Simulation summary

Mn3CrMo2 (R-3m) by optPBE-vdW → mean density of states in a window of roughly ±0.4 eV centred on EF 1.355 states/eV per atom
SrAu2In (R-3m), Sn substituting for In, 1 in 8 by PBEsol → mean density of states in a window of roughly ±0.4 eV centred on EF 0.458 states/eV per atom
L12 Al3Ti, Ni substituting for Ti (NiTi), 11.1% Ni substitution by HSE06 → mean density of states in a window of roughly ±0.4 eV centred on EF 0.348 states/eV per atom
InAgSe2 (R-3m), Bi substituting for Se (BiSe), 12.5% Bi substitution by optB88-vdW → mean density of states in a window of roughly ±0.4 eV centred on EF 0.330 states/eV per atom
In4Ga11GeP4Sb12 (Cm) by HSE06 → mean density of states in a window of roughly ±0.4 eV centred on EF 0.094 states/eV per atom
ordered HfTaS0.5Se3.5 (P3m1) by r2SCAN+D3(BJ) → mean density of states in a window of roughly ±0.4 eV centred on EF 0.344 states/eV per atom
SnGa3Cu4La2 (P-4m2) by PBEsol → mean density of states in a window of roughly ±0.4 eV centred on EF 0.549 states/eV per atom
Co5Rh3Ir2 (P3m1), Fe substituting for Co (FeCo) (site 3 of 5), 20% Fe substitution by MS0 → mean density of states in a window of roughly ±0.4 eV centred on EF 0.993 states/eV per atom, degree of spin polarisation around EF -6.95 %, net spin magnetization integrated over the cell 10.37 μB, maximum local spin moment 2.927 μB
Ti2Hf3Sb3 (P6_3/mcm), neutral Sb-on-Ti antisite defect (SbTi), periodic cell with 32 atoms by r²SCAN → mean density of states in a window of roughly ±0.4 eV centred on EF 0.731 states/eV per atom
U4Re7Si6 (Im-3m) by HSE06 → mean density of states in a window of roughly ±0.4 eV centred on EF 0.494 states/eV per atom
VSi2 (P3212) by PBEsol → mean density of states in a window of roughly ±0.4 eV centred on EF 0.470 states/eV per atom
Zn5AuY2 (P2_1/m) by HSE06 → mean density of states in a window of roughly ±0.4 eV centred on EF 0.439 states/eV per atom
NbS (P-3m1) by rev-vdW-DF2 → mean density of states in a window of roughly ±0.4 eV centred on EF 0.626 states/eV per atom
FeMg2O4 (Fddd), neutral Mg monovacancy (VMg), periodic cell with 28 atoms by HSE06 → mean density of states in a window of roughly ±0.4 eV centred on EF 0.008 states/eV per atom, net spin magnetization integrated over the cell 14 μB, maximum local spin moment 3.363 μB
AlNiPtMg (F-43m), neutral Pt monovacancy (VPt), periodic cell with 32 atoms by LDA → mean density of states in a window of roughly ±0.4 eV centred on EF 0.425 states/eV per atom
Au (Fm-3m), Li substituting for Au, 1 in 27 by r2SCAN+SOC (remark: doubtful) → mean density of states in a window of roughly ±0.4 eV centred on EF 0.283 states/eV per atom